Simulation summary

2×1-reconstructed Si(100) slab with both atoms of every dimer singly Cl-terminated, Sn atom (in C4H12N2Sn; bonded to 2 N, and to 2 Cl of the surface) of reacted Sn(NMe2)4 (split into C4H12Cl2N2Sn (with Cl2 from the slab, with no bond to the surface) and 2 × C2H6N (on Si)), coverage 0.85 × 10¹⁴ cm⁻² by HSE06 ΔSCF on r²SCAN+rVV10 geometries (remark: its lab check passed, but had no case like this; its calibration, in a metal, may not carry over; other products may be lower; less sure, as electrons probably drifted into a level that the hole pulls down) → Sn 3d5/2 BE (vs. E_vac of the adsorbate-free surface, one-point calibration to experiment) 492.36 eV